Calculated properties

[r2SCAN molecular dynamics] F-substituted monolayer MoS2 (1.4 F per nm² on S sites), recoil ejection of MoF from the surface, collective outward surface-normal recoil of 15.72 eV on MoF with its co-shared ligands, 5 Mo-S and 2 F-Mo substrate bonds, Mo 1.58 Å below the highest atom, 1.40 nm² cell, 0 K, one trajectory: normal component of the MoF kinetic energy after 109.09 fs = 3.56 eV, normal component of the MoF kinetic energy after 132.84 fs = 2.65 eV, normal component of the MoF kinetic energy after 158.99 fs = 1.71 eV, normal component of the MoF kinetic energy after 191.4 fs = 1.10 eV, normal component of the MoF kinetic energy after 230.63 fs = 0.70 eV, normal component of the MoF kinetic energy after 282.94 fs = 0.49 eV